Simulation summary

Task: estimate the LDA result for rhombohedral KRhTe2 [R-3m].
Answer: directional harmonic mean hole mass ⟨1/mh*⟩⁻¹ 0.577 m_e

Q: What does PBEsol+D3(BJ) give for tetragonal Rb2PI5 [I4mm]?
A: The calculated direct band gap is 1.757 eV.

Q: What does SevenNet-0 (machine-learned potential) give for rhombohedral InB4N2As3 [R3m]?
A: The mean atomic volume is 13.4 Å³/atom.

Q: What does r²SCAN give for hexagonal CsBeSb [P-6m2]?
A: The calculated density is 4.518 g/cm³, the mean nearest-neighbour (NN) spacing is 2.954 Å, the a-axis lattice constant is 4.257 Å, the cell length c is 6.175 Å and the average nearest-neighbor distance at the 12-coordinate Cs site is 3.946 Å.